Computed values

Calculations on Hg<sub>2</sub>Ag<sub>2</sub>P<sub>2</sub>Se<sub>7</sub>S in #1 with PBEsol+D3(BJ) (remark: doubtful: it includes the strain energy of another functional's geometry) yield an enthalpy of mixing ΔH<sub>mix</sub> from the Pc end members AgHgPS<sub>4</sub> and AgHgPSe<sub>4</sub> of 3.067 meV per atom.

With HSE, we obtain for Hg<sub>2</sub>Ag<sub>2</sub>P<sub>2</sub>Se<sub>3</sub>S<sub>5</sub> in #1 (remark: doubtful: it includes the strain energy of another functional's geometry) an enthalpy of mixing ΔH<sub>mix</sub> from the Pc end members AgHgPS<sub>4</sub> and AgHgPSe<sub>4</sub> of 1.263 meV per atom.